formula; space group; system; theory; remark; result
TiAl3 (titanium trialuminide); No. 139; rhodium dopant on an aluminum site (Rh_Al), lowest-energy inequivalent site, rich limits bounded by the elemental phases or spontaneous vacancy formation, competing compounds not considered; PBEsol on r2SCAN geometries; not checked against measurements; "solution energy of Rh under Ti-rich conditions, relative to bulk Rh -0.75 eV; solution energy of Rh under Al-rich conditions, relative to bulk Rh -0.21 eV"
aqueous cleavage of the Si-O bond of Si(OH)3-OB(OH)3⁻ (a cluster model of borosilicate glass) by water (helped by NH3); -; microsolvated by 3 extra waters, 1 mol/L etchant, associative route; LC-ωPBE-D3(BJ)/SMD//B3LYP-D4; "this method missed its lab check; in ωB97M-V/SMD it lies below a neighboring minimum, so is no barrier from that side"; Gibbs energy ΔG of transition state 2 (transfer of hydrogen) relative to the infinitely separated reactants at 25 °C 52.9 kJ/mol
gas-phase ion-pair formation e⁻ + Nb(O)HEt2 → Nb(O)HEt⁻ (rearranged) + C2H5⁺ + e⁻; -; -; r2SCAN-D4//ωB97X-D3(BJ); not checked against measurements; thermochemical threshold E_th(0 K) 10.01 eV
monoclinic zirconia; -; niobium–lanthanum defect pair (Nb_Zr–La_Zr), charge +1, spin 1/2, about C1 symmetry, nucleus: O with 2 Zr at 2.06 to 2.11 Å, 1 O at 2.10 Å and 1 La at 2.36 Å, 2.1 Å from the atom with the most spin; r2SCAN on HSE06 geometries; a lower, rearranged state exists; "nuclear quadrupole coupling constant of ¹⁷O -7.02 MHz; spin density integrated over the atom's Voronoi cell 0.446 electrons"
the reaction Rh(acac)(cod)* → Rh(cyclo[CCH2CH2CHCHCH2CH2CH])(acac)* + H* on Rh(211) precovered with 7.9 O per nm²; -; 1.78 nm² cell, acac: acetylacetonate, cod: 1,5-cyclooctadiene; r2SCAN+rVV10//rev-vdW-DF2; "the same calculation in rev-vdW-DF2 missed its lab check on clean surfaces' barriers; the surface itself rearranges; the clean surface was searched harder than the layer; the slab's lower magnetic state isn't used; it binds differently on the clean surface"; transition-state destabilization relative to the clean surface, both energies referenced to the gas (positive = less stable) 2.84 eV
TiB2 (titanium diboride); No. 191; nitrogen interstitial (N_i), p(NH3) = p(H2) = 1 bar, assuming no compound formation; RPBE on rescaled r2SCAN geometries; not checked against measurements; "base-10 logarithm of the solid solubility of nitrogen at 100 °C in atoms per matrix atom -71.8; base-10 logarithm of the solid solubility of nitrogen at 400 °C in atoms per matrix atom -39.1; base-10 logarithm of the solid solubility of nitrogen at 800 °C in atoms per matrix atom -23.7"
interstitial H defect in the near-interface region of an amorphous Al2O3/monolayer MoS2 stack; -; 5.7 Å from interface 2 in a-Al2O3, bonded to 1 O for q = +1 and to 2 Al for q = -1; HSE06+D3(BJ); "one site in one model; one charge is only metastable; its depth differs with its charge; this method missed its lab check"; "(+1/-1) charge transition level above the a-Al2O3 VBM 3.31 eV; depth of the (+1/-1) defect level below the conduction band edge of amorphous Al2O3 2.13 eV"
HfO2(-111) (monoclinic, hydroxylated, 2.3 terminal OH + 2.3 bridging OH + 2.3 H2O per nm²); -; "C atom (in C6H18N3Sn; bonded to 3 H and N; one of 6 alike) of the adsorbed product of the step O-H* + Sn(NMe2)4 → O-Sn(NMe2)3* + HNMe2, surface coverage 0.76 nm⁻²"; r2SCAN ΔSCF on r2SCAN+rVV10 geometries; "not checked against measurements; the product may have lower forms"; "C 1s CLS w.r.t. C coordinated to 3 H and 1 N in a free Sn(NMe2)4 molecule -1.11 eV; initial-state contribution to ΔE_B(C 1s), referenced to the C site with one N and 3 H neighbors in Sn[N(CH3)2]4(g) 0.08 eV; ΔBE_FS(C 1s) vs. C bonded to 3 H and N in gas-phase Sn(N(CH3)2)4 -1.19 eV"
LiF(100); -; ligand transfer F* + Hacac → acac* + HF, which hands acac to a top Li atom (originally bonded to 5 F), 1.18 nm² cell; RPBE//r2SCAN+rVV10; "not checked against measurements; other bonds change too; the ligand ends on another atom"; overall reaction energy, separated reactants to separated products 1.39 eV
the reaction HI* → H* + I* on Ir(111) precovered with 13.6 F per nm²; -; 1.03 nm² cell; harmonic transition-state theory on RPBE//rev-vdW-DF2; an adsorbed state may be short-lived; "log10 k_fwd (s⁻¹) at 200 °C 9.6; log10 k_fwd (s⁻¹) at 300 °C 10.2; log10 k_fwd (s⁻¹) at 400 °C 10.5"
SiO2 glass of ordinary density modelled by the bond-switching method; -; reaction Si-O + H2 → Si-H + H-O of one molecule with one Si-O bond, single reaction site picked for a low TS: breaking bond 1.62 Å, first shell of attacked Si 4 O, first shell of leaving O 2 Si, angle at leaving atom 122°; transition-state theory on r2SCAN+rVV10; "not checked against measurements; the glass is a bond-switching model; the attacked bond doesn't fully break; no tunnelling or back reaction"; pre-exponential factor including the ZPE term at 900 °C (log10 of the value in s⁻¹) 11.0
C diffusion along the coincidence interface of Rh(111) with bcc Ta(110); -; heterointerface cell of 6:5 surface cells at 19.5°, Ta lattice strained to fit by -0.4% and -2.4%; r2SCAN; "this method missed its lab check; an idealized interface; metastable, as the host can rebuild around the defect; the defect probably lies lower away from the interface"; "activation energy for diffusion along [-101] (including any defect formation energy) 0.90 eV; activation energy for diffusion along [1-21] (including any defect formation energy) 0.90 eV; activation energy in the easiest direction minus the bulk value -0.71 eV; effective boundary activation energy with segregation, Q_gb + E_seg, minus the bulk activation energy (lowest-Q direction) -1.67 eV"
ZrN (zirconium nitride); No. 225; randomly distributed substitutional W on Zr sites, Zr-site fraction 24%, overall site fraction 12.0/100, no phonons, direction-averaged; LDA + Kubo-Greenwood on PBEsol geometries; -; "residual resistivity ρ_0 97.9 μΩ cm; specific residual resistivity of the defects ρ_0/c 8.1 μΩ cm per % of sites"
reconstructed a-Al2O3 surface with F; -; one impact of a neutral 5 eV H atom, θ_i = 0°, b = 1.32 Å from F at +0.7 Å and 1.45 Å from Al at −0.5 Å relative to the top, T_slab = 0 K, at max force on the projectile; r2SCAN+rVV10 on r2SCAN geometries; "not checked against measurements; one trajectory, not a mean; a learned potential made the glass"; potential energy referenced to the undisturbed surface and a distant projectile 2.52 eV
Cu(acac)2 adsorbed on Al-terminated θ-CuAl2(001); -; acac: acetylacetonate; rev-vdW-DF2; the surface itself rearranges; "ΔZPE of adsorption -0.06 eV; ΔΦ (after minus before adsorption) at one adsorbate per 1.83 nm² -0.66 eV"
Ge-site-doped SiGe (F-43m) with 7.3×10²⁰ Mg atoms per cm³ (3.12% of that sublattice); -; ordered alloy phase, neutral dopant superlattice, r2SCAN cell parameters of the undoped host, -43m symmetry at the dopant; r2SCAN; not checked against measurements; "average bond length around Mg 2.530 Å; Mg off-center displacement 0.00 Å; magnetic moment per dopant atom 0.80 μB; average first-nearest-neighbor (1NN) distance at the host site prior to substitution 2.402 Å"
methylated silica glass (SiCOH) with equal numbers of methyl groups and Si atoms (simulation cell Si22C22O33H66); -; reaction Si-O + CH3OH → Si-OCH3 + H-O of one molecule with one Si-O bond, scission of one 1.63 Å bond chosen for its low-energy product, with 4 O around the attacked silicon and 2 Si subtending 128° at the leaving oxygen; PBE0-D3(BJ) on r2SCAN+rVV10 geometries; "barely checked against measurements; the glass is a bond-switching model; probably about 0.2 eV too low, to judge by coupled cluster on molecules"; "reaction barrier measured from the free molecule and the empty glass 1.79 eV; barrier height from the molecule's lowest-energy configuration adjacent to the bond 1.78 eV"
the gas-phase protolysis BCl2NH2 + NH3 → BCl(NH2)2 + HCl; -; -; ωB97X-D3(BJ); -; "ΔS_rxn at 298 K and 1 bar -4.4 J/(mol K); zero-point energy difference (products minus reactants) -5.9 kJ/mol"
amorphous oxide with a metal composition of In:Ga:Zn = 2:1:3; -; Ga atom (bonded to 4 O at 1.82 to 1.90 Å), quenched structure 4, no defects; r2SCAN with semicore states; "such values missed their lab check; a learned potential made the glass; the sign means little, as η is near 1"; ⁷¹Ga QCC (C_Q) -15.2 MHz
CuAu-I ordered In0.5Ga0.5As; No. 115; palladium dopant on a gallium site (Pd_Ga), chemically ordered alloy, most stable configuration at every charge state; DD-r2SCAN; "the spin is unsure; not checked against measurements"; "minimum principal component of the elastic dipole tensor for q = 0 (positive = expansive) -5.9 eV; middle principal value of the elastic dipole tensor P_ij at q = 0 (positive = expands the crystal) -2.2 eV; largest principal value of the elastic dipole tensor in charge state 0 (positive for lattice expansion) 4.8 eV"
the reaction SiH2CH3* → SiHCH3* + H* on Si/Ti-terminated C54-TiSi2(131) (axes a < b < c); -; -; rev-vdW-DF2; -; "Si–H distance in the transition state, breaking bond 2.22 Å; rigid-slab imaginary frequency at the first-order saddle point, given as a positive number 591 cm^-1; q_Bader(ads) at the TS -0.59 e; zero-point vibrational energy correction to the forward reaction barrier -0.08 eV"
amorphous Ga-Zn oxide (Ga:Zn = 1:5); -; "11 non-hydroxyl O atoms (those within 4 Å of the defect) at interstitial H (charge -1; as a hydroxyl; nearest metals Zn at 2.5 Å, Zn at 2.6 Å, Zn at 2.7 Å, Zn at 2.8 Å and Zn at 2.9 Å)"; r2SCAN; "not checked against measurements; a learned potential made the glass; metals trap two of the electrons, and in HSE06 such forms are almost never as stable as charge +1; includes a lasting rearrangement of the glass; without the cell's charged background, about 0.2 eV higher per unit of positive charge"; initial-state ⟨E_B(defect) − E_B(no defect)⟩ for the O 1s level of the same atoms 0.04 eV
MgO; Fm-3m; Pt on Mg's site, net spin 2 μB at charge 0 and 1 μB at charge -1; r2SCAN; "from an extrapolated curve; such barriers missed their lab check, and real ones can be far lower"; classical barrier to electron trapping by the defect in charge state 0, from configuration-coordinate curves 0.00 eV
ordered Hf0.5Zr0.5O2; No. 7; yttrium dopant on a zirconium site (Y_Zr), net magnetization 2 μB (q = +1), 1 μB (q = 0); r2SCAN; "the same atoms are lower as another defect; one charge would lose its carrier to a band; the host also self-traps holes; such energies were too low in their lab check"; E_opt (vertical), hole photoionization to the valence band from charge +1 0.66 eV